With r2SCAN, we obtain for Mg2NbRh3 (space group P-3m1, trigonal) a stiffness matrix element C11 of 285 GPa, a stiffness matrix element C12 of 124 GPa, a stiffness matrix element C13 of 108 GPa, a stiffness matrix element C33 of 278 GPa, a stiffness matrix element C44 of 79.5 GPa and a stiffness matrix element C14 of 5.1 GPa.
With r2SCAN+rVV10, we obtain for SbSAt (space group Pnma, orthorhombic) a normalized first moment of the occupied At 6p projected density of states about the VBM of -1.58 eV.
Calculations on YBiSe3 (space group R3m, rhombohedral) with r2SCAN+rVV10 yield a basal-plane hole effective mass of 1.1 m_0 and a m_h* along c of 0.56 m_0.
Calculations on Ba2ErPuO6 (space group C2/m, monoclinic) with r2SCAN yield a ΔE_f of -3.40 eV per atom.
With r2SCAN+rVV10, we obtain for C12H14N4 (space group P-1, triclinic) a minimum H–N interatomic distance of 1.03 Å, a minimum C–H interatomic distance of 1.08 Å, a minimum C–N interatomic distance of 1.30 Å and a nearest-neighbour C–C distance of 1.38 Å.
Calculations on LaCeTi2O6 (space group Pmn21, orthorhombic) with r2SCAN+U yield an energy above the convex hull of 1 meV/atom and a mass density of 6.23 g/cm3.
With r2SCAN, we obtain for WCrCoIr (space group Pmmm, orthorhombic) a resistivity–mean free path product along the worst axis of 8.86 ×10⁻¹⁶ Ω m² and a current spin polarisation P of -26 %.
With r2SCAN+rVV10, we obtain for Cs3Rb2NaAs2 (space group P3m1, trigonal) an electron effective mass for density of states calculations of 0.17 m_0, an effective density of states at the conduction band edge at room temperature of 1.8e+18 cm^-3, an energy difference between the first and second conduction bands of 1.89 eV, a m_h* of 3.3 m_0, a density of states effective mass of holes of 5.8 m_0 and an effective density of states at the valence band edge at room temperature of 3.5e+20 cm^-3.
With r2SCAN+U, we obtain for rutile CrO2 (space group P42/mnm, tetragonal) a stiffness matrix element C11 of 306 GPa, a stiffness matrix element C12 of 226 GPa, a stiffness matrix element C13 of 165 GPa, a stiffness matrix element C33 of 489 GPa, a stiffness matrix element C44 of 137 GPa and a stiffness matrix element C66 of 236 GPa.
With r2SCAN, we obtain for La3MnIn3Ge2 (space group P-62m) a ΔE_f of -0.71 eV per atom.
With r2SCAN, we obtain for EuGaSn (space group P63/mmc, hexagonal) a magnetic moment of 0.00 μB per atom.
With r2SCAN+rVV10, we obtain for 155Gd Mössbauer spectroscopy of Ba2GdCl7 (space group P21/c, monoclinic) an isomer shift δ at the Gd site referred to a source embedded in SmPd3 of 0.57 mm/s, a Gd quadrupole coupling constant of -3.14 mm/s, a V_zz at the Gd nucleus of -7.14 ×10²¹ V/m² and a gadolinium electric field gradient (EFG) asymmetry parameter of 0.75.
With r2SCAN, we obtain for La3CO2 (space group P-3m1, trigonal) an imaginary part of the dielectric constant due to interband transitions at 3 eV of 3.4 and an imaginary part of the dielectric constant due to interband transitions at 5 eV of 4.6.
Calculations on Li5TcN4 (space group Pmmn, orthorhombic) with r2SCAN yield an electron effective mass for density of states calculations of 1.8 m_0, an effective density of states at the conduction band edge at room temperature of 6.2e+19 cm^-3, an energy difference between the first and second conduction bands of 0.21 eV, a m_h* of 2.2 m_0, a density of states effective mass of holes of 2.7 m_0 and an effective density of states at the valence band edge at room temperature of 1.1e+20 cm^-3.
Calculations on MgAu2In (space group Fm-3m, cubic) with r2SCAN yield a modulus of rigidity (G) of 17.7 GPa, an elastic modulus of 50.1 GPa, a Poisson coefficient of 0.42, a mass density of 11.9 g/cm3, a bulk modulus under hydrostatic loading of 98.3 GPa and a universal anisotropic index of 8.9.
Calculations on CsGdZnPo3 (space group Cmcm) with r2SCAN+rVV10 yield a ΔE_f of -1.04 eV per atom.